First-principles data

Crystal	Space group	Method	Result
monoclinic NiIrSb<sub>6</sub>	No. 12	r2SCAN+rVV10	average volume per atom 24.6 Å³/atom
tetragonal VRh<sub>5</sub>Al<sub>4</sub>	No. 123	r2SCAN meta-GGA	calculated VBM–CBM gap 0.00 eV
tetragonal ScMg<sub>4</sub>Rh<sub>5</sub>	No. 123	r2SCAN meta-GGA	number of electrons in occupied 3d states per Sc atom 1.8; centroid of the occupied Sc 3d PDOS (E<sub>F</sub> = 0) -2.37 eV; number of electrons in occupied 4d states per Rh atom 8.8; centroid of the occupied Rh 4d PDOS (E<sub>F</sub> = 0) -1.92 eV
orthorhombic CsFeBr<sub>4</sub>	No. 62	r2SCAN+U+rVV10	d<sub>NN</sub>(Fe–Br) 2.34 angstrom; d<sub>NN</sub>(Cs–Br) 3.64 angstrom